DFT results

formula  space group  case  theory  mean electron mass [electron masses]
BeN₂Si  P4₁2₁2, No. 92  -  r²SCAN, without spin-orbit coupling, over all directions  0.50
ClMgSbSr  R3̄m, No. 166  -  r²SCAN+rVV10, without spin-orbit coupling, over all directions  0.35
ordered Mg₀.₇₅Zn₀.₂₅Se  I4̄2m, No. 121  -  r²SCAN+rVV10, without spin-orbit coupling, over all directions  0.20
Ac3AuSiSe7  P63  -  r²SCAN+rVV10, without spin-orbit coupling, over all directions  0.77
GeO₃Tl₂  C2/c, No. 15  carriers: electrons  HSE06 with spin-orbit coupling where it matters, over all directions  0.57
MgNa₂Se₄Si  C2, No. 5  -  r²SCAN, without spin-orbit coupling, over all directions  0.28
AsLiSr  P6₃/mmc, No. 194  -  r²SCAN+rVV10, without spin-orbit coupling, over all directions  0.45
Mg₄O₉Sb₂  P3̄c1, No. 165  carriers: electrons  HSE06 with spin-orbit coupling where it matters, over all directions  0.38
ilmenite-type GeMgO₃  R3̄, No. 148  -  r²SCAN+rVV10, without spin-orbit coupling, over all directions  0.37
MgSnF6  R-3  -  r²SCAN+rVV10, without spin-orbit coupling, over all directions  0.67
GeNa₂Se₃  P2₁/c, No. 14  -  r²SCAN+rVV10, without spin-orbit coupling, over all directions  0.45
As₂GeO₇  C2, No. 5  -  r²SCAN+rVV10  0.38
AgAlO₅Y₂  P6̄m2, No. 187  -  r²SCAN, without spin-orbit coupling, over all directions  0.81
Ga₁₂O₁₉Sr  P6₃mc, No. 186  -  HSE06 with spin-orbit coupling where it matters, over all directions  0.29
Ag32Cu15Ge2O4(PO4)15  P1  -  r²SCAN, without spin-orbit coupling, over all directions  1.94
melilite-type Ba₂MgO₇Si₂  -  -  HSE06 with spin-orbit coupling where it matters, over all directions  0.48